DFT results

With r²SCAN, we obtain for an Ir₃Si₇(211) slab (space group #229) (terminated by 4 Si over 2 Si and, on the other side, terminated by 2 Si over Ir₃Si₃) a mean surface energy γ of 1.49 J/m² and an average of the principal surface stresses (mean of both faces, tension positive) of 0.2 N/m.